Simulation summary

an O vacancy near the interface of HfO2 on Si(001), 6.5 Å into the amorphous HfO2 from interface 1, the upper (001) face of Si against HfO2, total charge 0, reaction: the O vacancy + H2 → 2 H on its cations by HISS (remark: one path at one site in one model; the H2 is bound to the site; a doubtful saddle; no saddle lies above both ends; not checked against measurements) → reverse barrier 2.20 eV
O3≡Si• dangling bond near the SiO₂/Si₀.₇₅Ge₀.₂₅(110) interface, with the Si₀.₇₅Ge₀.₂₅ pseudomorphically strained to Si, 4.3 Å into the amorphous SiO2 from interface 2, total charge 0, reaction: Si-H + HF → Si-F + H2 by r2SCAN+rVV10 (remark: one path at one site in one model; the products have a lower arrangement; not checked against measurements) → reverse barrier 2.43 eV, reaction energy (final less initial state) -0.88 eV
(011̄2) facet of InF₃, ligand transfer F* + BCl3 → Cl* + BFCl2, which hands Cl to a top In atom (originally bonded to 6 F), 1.17 nm² supercell by RPBE//r2SCAN+rVV10 (remark: r2SCAN+rVV10 missed its lab check on barriers; a lower path may exist; the saddle may be that of another motion) → reverse barrier (from the adsorbed products) 0.89 eV
native N atom near the interface of Si₄O₅N₂ on Si(001), 0.1 Å into the amorphous Si4O5N2 from interface 2, total charge +1, reaction: H in a bond of the channel → H on the interface's N by HISS (remark: one path at one site in one model; not checked against measurements) → reverse barrier 2.18 eV
clean GaP(110), reaction Zn (adatom) + Ga (top layer) → Zn (top layer) + Ga (adatom) (an adatom's exchange into the top layer), 1.25 nm² cell by RPBE//r2SCAN+rVV10 (remark: not checked against measurements) → reverse barrier 1.35 eV
Si dangling bond backed by two O and one Si near the SiO₂/Si(111) interface, 1.4 Å into the amorphous SiO2 from interface 1, total charge +1, reaction: Si-H → bare Si + H in a nearby bond by HSE (remark: one path at one site in one model; this method missed its lab check) → reverse barrier 0.47 eV
hydroxylated rutile SnO₂(110) with 4.7 on-top OH and 4.7 bridging OH per square nanometre, reaction O-ZnMe* + H2O → O-Zn(OH)* + CH4 (co-reactant's ligand exchange; following O-H* + ZnMe2 → O-ZnMe* + CH4; the grafted Zn is bonded to one O and one OH of the surface), 1.29 nm² supercell by RPBE//r2SCAN+rVV10 (remark: r2SCAN+rVV10 missed its lab check on barriers; other bonds change too; sensitive to the slab's thickness) → reverse barrier (from the adsorbed products) 1.35 eV
normal Al–O bond near the Al₂O₃/In₀.₅Ga₀.₅As interface on the As-terminated (001) face, 1.0 Å into the amorphous Al2O3 from interface 1, the upper As-terminated (001) face of In0.5Ga0.5As against Al2O3, total charge 0, reaction: Al-O + NH3 → Al-NH2 + H-O by HISS (remark: one path at one site in one model; the bonds that change differ from those named; an end point may not be fully relaxed; the products have a lower arrangement; not checked against measurements) → reverse barrier 0.36 eV, reaction energy (final less initial state) 2.64 eV
H-passivated InN(0001̄), reaction H* + H* → H2(g) (recombinative desorption) at two neighbouring top atoms (N-H and N-H), H adatoms at 0.75 per surface atom, 1.30 nm² cell by HSE06-D3(BJ)//r2SCAN+rVV10 (remark: r2SCAN+rVV10 missed its lab check on barriers; a spin crossing wasn't calculated; its electronic state is in doubt) → reverse barrier (from the adsorbed products) 0.18 eV
H-terminated Ge(001)-(2×1) except at the reaction site, reaction SbH3(g) → SbH2* + H* (dissociative adsorption; SbH2 goes to the Sn atom and H to the Ge atom) at the two atoms of one dimer (bare Ge and bare Sn), 2.56 nm² supercell by rev-vdW-DF2//r2SCAN+rVV10 (remark: r2SCAN+rVV10 missed its lab check on barriers; one fragment hasn't reached its own site; other bonds change too) → reverse barrier 1.06 eV
amorphous SiO₂ with an OH coverage of 4.1 nm⁻², etch step (*O)2SiF2 + HF(g) → (*O)SiF3 + *OH (HF breaking the Si-O back bond, with a neighbouring group of the surface as the proton's relay), 1.45 nm² cell, Si site starting with 1.58 and 1.58 Å bonds to F and 1.59 and 1.61 Å bonds to O by r2SCAN+rVV10 (remark: this method missed its lab check on barriers; one patch of a glass that a learned potential made; one site of one small amorphous model; the surface is metastable, as it has a lower form) → reverse barrier 2.21 eV
bare HfO₂(1̄11) slab of the monoclinic polymorph, reaction HfCp(NMe2)3 → Hf(C5H5)(NMe2)2* + NMe2* (dissociative adsorption), 1.31 nm² supercell by rev-vdW-DF2//r2SCAN+rVV10 (remark: r2SCAN+rVV10 missed its lab check on barriers; a higher saddle may lie on the way; the saddle covers only a later part of the step; the saddle covers only part of the step; the saddle may be that of another motion) → reverse barrier 0.81 eV
hydroxylated (0001) surface of α-Al₂O₃, with terminal and bridging OH at 5.1 and 5.1 nm⁻² respectively, etch step *Al + *OH + HCl(g) → *Al-Cl + H2O(g) (HCl turning OH into H2O), cell area 1.37 nm² by rev-vdW-DF2//r2SCAN+rVV10 (remark: not checked against measurements; a barrierless path may exist; a higher saddle may lie on the way; the saddle covers only a later part of the step; the saddle covers only part of the step) → reverse barrier (from the adsorbed products) 0.40 eV
adsorbate-free Ge(100) reconstructed p(2×2) with buckled dimers, reaction Ti(NMe2)4 → Ti(NMe2)3* + NMe2* (dissociative adsorption), 1.28 nm² supercell by rev-vdW-DF2//r2SCAN+rVV10 (remark: r2SCAN+rVV10 missed its lab check on barriers; a higher saddle may lie on the way; the saddle covers only a later part of the step; the saddle covers only part of the step) → reverse barrier 0.41 eV
β-Si₃N₄(0001) with 6.0 × 10¹⁴ NH₂/cm² and 6.0 × 10¹⁴ NH/cm², etch step (*N)SiF3 + COF2(g) → *N(COF) + SiF4(g) (COF2 breaking the last Si-N back bond; once the site has reacted with 2 HF; the site also has a dative bond), cell area 1.50 nm² by HSE06-D3(BJ)//r2SCAN+rVV10 with a ωB97M-V cluster correction (remark: r2SCAN+rVV10 missed its lab check on barriers; a higher saddle may lie on the way; a lower path may exist; other bonds change too; the by-product is still bonded; the reference surface relaxed to a lower form; the saddle covers only a later part of the step; the saddle covers only part of the step) → reverse barrier (from the adsorbed products) 3.31 eV
near-interface N dangling bond in Al₂O₃/Al₀.₂₅Ga₀.₇₅N(0001) with two N-Ga back bonds and one N-Al back bond, 1.1 Å into the Al0.25Ga0.75N from interface 2, the N face, (000-1), of Al0.25Ga0.75N against Al2O3, total charge 0, reaction: N-H → bare N + H on a nearby anion by RPBE (remark: one path at one site in one model; the end is hardly a minimum; no saddle lies above both ends; not checked against measurements) → reverse barrier 0.00 eV
bare W(110) facet, reaction Cu(acac)2 → Cu(acac)* + acac* (dissociative adsorption), 1.13 nm² supercell by r2SCAN+rVV10 (remark: this method missed its lab check on barriers; a higher saddle may lie on the way; a lower path may exist; crowded by its periodic images; other bonds change too; the saddle covers only a later part of the step; the saddle covers only part of the step) → reverse barrier 1.37 eV
F-terminated Si₀.₅Ge₀.₅(100)-(2×1) surface with one F per dimer atom, etch step F(g) → F (on the site's own Si), with the surface's Si-Si parted (the first reaction of F• near the Si-Ge dimer bond of (*GeF)(*Si)2SiF), site Si initially bonded to F (1.59 Å), Si (2.35 Å), Si (2.36 Å) and Ge (2.47 Å), 1.22 nm² cell by r2SCAN+rVV10 (remark: this method missed its lab check on barriers; a barrierless path may exist; a lower path may exist; another bond may react more easily; its electronic state is in doubt; one random arrangement of the alloy; semilocal DFT tends to lower or remove radicals' barriers; the etchant has already bound at the start; the saddle covers only part of the step; the saddle may be that of another motion) → reverse barrier 0.87 eV
bare bixbyite-type In₂O₃(111), ligand transfer O* + NbF5 → O-NbF4* + F*, which hands F to a top In atom (originally bonded to 5 O), 1.78 nm² supercell by rev-vdW-DF2//r2SCAN+rVV10 (remark: not checked against measurements; a higher saddle may lie on the way; includes a rearrangement of the surface) → reverse barrier 0.58 eV
vacant oxygen site near the boundary between the Al₂O₃ overlayer and gallium-terminated GaSb(001), 0.2 Å into the amorphous Al2O3 from interface 1, the upper cation-terminated (001) face of GaSb against Al2O3, total charge +1, reaction: H in the O vacancy → the vacancy + H on a nearby anion by HSE (remark: one path at one site in one model; the products have a lower arrangement; not checked against measurements) → reverse barrier 0.74 eV, reaction energy (final less initial state) 1.11 eV
2×2 Al adatom structure of clean AlN(0001̄), reaction GaCl3(g) → GaCl2* + Cl* (dissociative adsorption; GaCl2 goes to the N rest atom and Cl to the Al adatom) at an adatom and the nearest rest atom (bare Al and bare N), 1.00 nm² supercell by r2SCAN+rVV10 (remark: this method missed its lab check on barriers; other bonds change too) → reverse barrier 0.19 eV
hydroxylated tetragonal SrTiO₃(001), SrO termination, with 3.3 and 3.3 nm⁻² of two-Sr-bridging and lattice OH, respectively, etch step *Ti + *OH + HF(g) + NH3(g) → *Ti-F + H2O(g) + NH3(g) (HF turning OH into H2O, with NH3 as the proton's relay, with its F going to Ti), 1.21 nm² supercell by rev-vdW-DF2//r2SCAN+rVV10 (remark: not checked against measurements; a higher saddle may lie on the way; the saddle covers only a later part of the step; the saddle covers only part of the step; the surface is metastable, as it has a lower form) → reverse barrier (from the adsorbed products) 0.08 eV
a Si dangling bond (backed by two Ge and one O) near the interface of HfO2/SiO2 on Si0.75Ge0.25(001) strained to Si, 0.4 Å into the Si0.75Ge0.25 from interface 4, the lower (001) face of Si0.75Ge0.25 against SiO2, total charge 0, reaction: Si-H + H2S → Si-SH + H2 by r2SCAN+rVV10 (remark: one path at one site in one model; the products have a lower arrangement; not checked against measurements) → reverse barrier 1.02 eV, reaction energy (final less initial state) 0.49 eV
•N=Si2 center near the interface of Si₃N₄ on Si(001), 1.6 Å into the amorphous Si3N4 from interface 1, total charge 0, reaction: N-H → bare N + H in a nearby bond by RPBE (remark: one path at one site in one model; the bonds that change differ from those named; the products have a lower arrangement; not checked against measurements) → reverse barrier 0.51 eV, reaction energy (final less initial state) 1.64 eV
pristine rutile TiO₂(110), ligand transfer O* + PCl3 → O-PCl2* + Cl*, which hands Cl to a top Ti atom (originally bonded to 5 O), 1.15 nm² supercell by RPBE//r2SCAN+rVV10 (remark: not checked against measurements; a higher saddle may lie on the way; a lower path may exist; a spin crossing wasn't calculated; its electronic state is in doubt; other bonds change too; sensitive to the slab's thickness; the saddle covers only a later part of the step; the saddle covers only part of the step) → reverse barrier 0.60 eV
GaN(0001) with three Cl for every four top Ga atoms, ligand transfer Cl* + HCOOH → HCOO* + HCl, which hands HCOO to a top Ga atom (originally bonded to 3 N and 2 Cl), 1.05 nm² supercell by HSE06-D3(BJ)//r2SCAN+rVV10 (remark: r2SCAN+rVV10 missed its lab check on barriers; a higher saddle may lie on the way; other bonds change too; the polar slab has an unscreened field) → reverse barrier (from the adsorbed products) 0.06 eV
a Ga dangling bond (backed by three N) near the interface of SiO2 on GaN(1-100), 0.7 Å into the GaN from interface 2, total charge 0, reaction: Ga• + H2O → Ga-OH + H by r2SCAN+rVV10 (remark: one path at one site in one model; a doubtful saddle; no saddle lies above both ends; not checked against measurements) → reverse barrier 0.00 eV